## FeIr₄Co₃ (space group No. 12), nickel at the iridium position (Ni_Ir), substituted fraction x = 1/16
DFT-r2SCAN results
remark: doubtful
density of states within about 0.4 eV of the Fermi level: 1.037 states/eV per atom
spin polarisation near the Fermi level: -7.46 %
largest spin moment on one atom: 3.177 μB

## monoclinic AlNbO₄
r2SCAN+rVV10 results
computed widest gap near the Fermi level: 4.037 eV
computed gap between filled and empty levels: 4.037 eV